Simulation summary

| compound | case | method | remark | C 1s binding energy (referenced to the vacuum level of the adsorbate-free surface, calibrated to one measured line) [eV] |
|---|---|---|---|---|
| α-cristobalite SiO2(101) with 4.9 single silanols per nm² | C atom (in C4H11NSi; bonded to 3 H and C; one of 2 alike) of the adsorbed product of the step O-SiH2(NEt2)* + H → O-SiH(NEt2)* + H2 (earlier: SiH2(NEt2)2 binds at O-H and loses NEt2 as HNEt2), coverage 0.61 per nm² | HSE06 ΔSCF on r2SCAN+rVV10 geometries | its lab check passed, but had no case like this; the product may have lower forms | 290.34 |